Calculated properties

Q: What does MS2 give for Pb3Sn (space group No. 122) (remark: doubtful: the cell and its end members may not have kept one structure)?
A: The energy of mixing from Sn and Pb in the I41/amd structure is 9.549 meV/atom.

Task: estimate the PET-MAD-S 1.6 (machine-learned potential) result for SnPb (space group I-4m2).
Answer: energy of mixing from Sn and Pb in the I41/amd structure 25.60 meV/atom